First-principles data

Calculations on a single gas-phase pair of neutral Ti and Mo atoms (head-on approach along the lowest potential curve found, at the stated c.m. energy) with scalar-relativistic LDA (remark: not checked against measurements) yield a distance of closest approach (at 1000 eV) of 0.578 Å and a distance of closest approach (at 3000 eV) of 0.3984 Å.
With scalar-relativistic Hartree-Fock, we obtain for an isolated pair of neutral Zr and Re atoms (lowest electronic state found, head-on collision, by centre-of-mass energy) (remark: not checked against measurements) a distance of closest approach (at 300 eV) of 0.943 Å, a distance of closest approach (at 1000 eV) of 0.707 Å and a distance of closest approach (at 3000 eV) of 0.520 Å.
Calculations on a single gas-phase pair of neutral Ba and Au atoms (head-on approach along the lowest potential curve found, at the stated c.m. energy) with scalar-relativistic Hartree-Fock (remark: not checked against measurements) yield a distance of closest approach (at 1000 eV) of 0.783 Å and a distance of closest approach (at 3000 eV) of 0.576 Å.
With scalar-relativistic Hartree-Fock, we obtain for an isolated pair of neutral P and Ba atoms (lowest electronic state found, head-on collision, by centre-of-mass energy) (remark: not checked against measurements) a distance of closest approach (at 1000 eV) of 0.578 Å and a distance of closest approach (at 3000 eV) of 0.3877 Å.
Calculations on a single gas-phase pair of neutral Ca and Ga atoms (head-on approach along the lowest potential curve found, at the stated c.m. energy) with scalar-relativistic r2SCAN (remark: not checked against measurements) yield a distance of closest approach (at 1000 eV) of 0.521 Å and a distance of closest approach (at 3000 eV) of 0.3527 Å.
Calculations on a single gas-phase pair of neutral Ar and Ca atoms (head-on approach along the lowest potential curve found, at the stated c.m. energy) with scalar-relativistic CCSD(T) (remark: not checked against measurements) yield a distance of closest approach (at 1 eV) of 2.389 Å, a distance of closest approach (at 3 eV) of 2.033 Å, a distance of closest approach (at 10 eV) of 1.682 Å, a distance of closest approach (at 30 eV) of 1.351 Å, a distance of closest approach (at 100 eV) of 0.985 Å and a distance of closest approach (at 300 eV) of 0.725 Å.
With scalar-relativistic PBE0, we obtain for a single gas-phase pair of neutral Cl and La atoms (head-on approach along the lowest potential curve found, at the stated c.m. energy) (remark: not checked against measurements) a distance of closest approach (at 1000 eV) of 0.589 Å and a distance of closest approach (at 3000 eV) of 0.4018 Å.
With scalar-relativistic CCSD(T), we obtain for a single gas-phase pair of neutral Cr and Pt atoms (head-on approach along the lowest potential curve found, at the stated c.m. energy) (remark: not checked against measurements; lacks spin-orbit coupling, which matters here) a distance of closest approach (at 10 eV) of 1.505 Å, a distance of closest approach (at 30 eV) of 1.310 Å and a distance of closest approach (at 100 eV) of 1.073 Å.
With scalar-relativistic ωB97M-V, we obtain for a single gas-phase pair of neutral Ca and V atoms (head-on approach along the lowest potential curve found, at the stated c.m. energy) (remark: not checked against measurements) a distance of closest approach (at 1000 eV) of 0.4854 Å and a distance of closest approach (at 3000 eV) of 0.3242 Å.
Calculations on a single gas-phase pair of neutral As and Y atoms (head-on approach along the lowest potential curve found, at the stated c.m. energy) with scalar-relativistic r2SCAN (remark: not checked against measurements) yield a distance of closest approach (at 1000 eV) of 0.618 Å and a distance of closest approach (at 3000 eV) of 0.4367 Å.
Calculations on a single gas-phase pair of neutral Ca and Cs atoms (head-on approach along the lowest potential curve found, at the stated c.m. energy) with scalar-relativistic Hartree-Fock (remark: not checked against measurements) yield a distance of closest approach (at 1000 eV) of 0.613 Å and a distance of closest approach (at 3000 eV) of 0.4214 Å.
With scalar-relativistic r2SCAN, we obtain for a single gas-phase pair of neutral Cu and Ge atoms (head-on approach along the lowest potential curve found, at the stated c.m. energy) (remark: not checked against measurements) a distance of closest approach (at 1000 eV) of 0.562 Å and a distance of closest approach (at 3000 eV) of 0.3925 Å.
Calculations on a single gas-phase pair of neutral Te and Bi atoms (head-on approach along the lowest potential curve found, at the stated c.m. energy) with scalar-relativistic LDA (remark: not checked against measurements) yield a distance of closest approach (at 300 eV) of 1.052 Å, a distance of closest approach (at 1000 eV) of 0.789 Å and a distance of closest approach (at 3000 eV) of 0.578 Å.
With scalar-relativistic Hartree-Fock, we obtain for a single gas-phase pair of neutral Sr and Pb atoms (head-on approach along the lowest potential curve found, at the stated c.m. energy) (remark: not checked against measurements; lacks spin-orbit coupling, which matters here) a distance of closest approach (at 1 eV) of 2.527 Å, a distance of closest approach (at 3 eV) of 2.330 Å, a distance of closest approach (at 10 eV) of 1.974 Å, a distance of closest approach (at 30 eV) of 1.625 Å and a distance of closest approach (at 100 eV) of 1.272 Å.
Calculations on a single gas-phase pair of neutral Fe and Rb atoms (head-on approach along the lowest potential curve found, at the stated c.m. energy) with scalar-relativistic r2SCAN (remark: not checked against measurements) yield a distance of closest approach (at 1000 eV) of 0.578 Å and a distance of closest approach (at 3000 eV) of 0.3998 Å.
With scalar-relativistic r2SCAN, we obtain for a single gas-phase pair of neutral Mn and Cs atoms (head-on approach along the lowest potential curve found, at the stated c.m. energy) (remark: not checked against measurements) a distance of closest approach (at 1 eV) of 2.419 Å, a distance of closest approach (at 3 eV) of 2.051 Å, a distance of closest approach (at 10 eV) of 1.700 Å, a distance of closest approach (at 30 eV) of 1.412 Å, a distance of closest approach (at 100 eV) of 1.112 Å and a distance of closest approach (at 300 eV) of 0.868 Å.
With scalar-relativistic ωB97M-V, we obtain for a single gas-phase pair of neutral Si and Te atoms (head-on approach along the lowest potential curve found, at the stated c.m. energy) (remark: not checked against measurements) a distance of closest approach (at 1 eV) of 1.752 Å, a distance of closest approach (at 3 eV) of 1.695 Å, a distance of closest approach (at 10 eV) of 1.559 Å, a distance of closest approach (at 30 eV) of 1.349 Å, a distance of closest approach (at 100 eV) of 1.051 Å and a distance of closest approach (at 300 eV) of 0.801 Å.
With scalar-relativistic LDA, we obtain for a single gas-phase pair of neutral Ti and Co atoms (head-on approach along the lowest potential curve found, at the stated c.m. energy) (remark: not checked against measurements) a distance of closest approach (at 1 eV) of 1.324 Å, a distance of closest approach (at 3 eV) of 1.290 Å, a distance of closest approach (at 10 eV) of 1.205 Å, a distance of closest approach (at 30 eV) of 1.073 Å, a distance of closest approach (at 100 eV) of 0.876 Å and a distance of closest approach (at 300 eV) of 0.688 Å.
With scalar-relativistic Hartree-Fock, we obtain for a single gas-phase pair of neutral Ne and Sr atoms (head-on approach along the lowest potential curve found, at the stated c.m. energy) (remark: not checked against measurements) a distance of closest approach (at 1000 eV) of 0.4618 Å and a distance of closest approach (at 3000 eV) of 0.3012 Å.
With scalar-relativistic r2SCAN, we obtain for a single gas-phase pair of neutral H and Cr atoms (head-on approach along the lowest potential curve found, at the stated c.m. energy) (remark: not checked against measurements) a distance of closest approach (at 1000 eV) of 0.1474 Å and a distance of closest approach (at 3000 eV) of 0.0715 Å.
With scalar-relativistic ωB97M-V, we obtain for a single gas-phase pair of neutral O and Zn atoms (head-on approach along the lowest potential curve found, at the stated c.m. energy) (remark: not checked against measurements) a distance of closest approach (at 1000 eV) of 0.3898 Å and a distance of closest approach (at 3000 eV) of 0.2464 Å.
With scalar-relativistic PBE0, we obtain for a single gas-phase pair of neutral Be and Re atoms (head-on approach along the lowest potential curve found, at the stated c.m. energy) (remark: not checked against measurements; lacks spin-orbit coupling, which matters here) a distance of closest approach (at 1 eV) of 1.655 Å, a distance of closest approach (at 3 eV) of 1.511 Å, a distance of closest approach (at 10 eV) of 1.280 Å, a distance of closest approach (at 30 eV) of 1.042 Å and a distance of closest approach (at 100 eV) of 0.792 Å.
With scalar-relativistic PBE0, we obtain for a single gas-phase pair of neutral S and Re atoms (head-on approach along the lowest potential curve found, at the stated c.m. energy) (remark: not checked against measurements) a distance of closest approach (at 300 eV) of 0.818 Å, a distance of closest approach (at 1000 eV) of 0.583 Å and a distance of closest approach (at 3000 eV) of 0.4119 Å.
Calculations on a single gas-phase pair of neutral H and Rh atoms (head-on approach along the lowest potential curve found, at the stated c.m. energy) with scalar-relativistic PBE0 (remark: not checked against measurements) yield a distance of closest approach (at 1000 eV) of 0.1904 Å and a distance of closest approach (at 3000 eV) of 0.1021 Å.